{"compound": "ScTaCr4", "space_group": "F-43m", "system": "neutral Vac_{Cr} center, 24-atom cell", "method": "TPSS", "density of states within about 0.4 eV of the Fermi energy [states/eV per atom]": 0.969}
{"compound": "BaY4In5", "space_group": "P4/mmm", "system": "(101) facet, 11.1 Å film", "method": "SOGGA", "remark": "doubtful", "density of states within about 0.2 eV of the Fermi energy [states/eV per atom]": 0.896}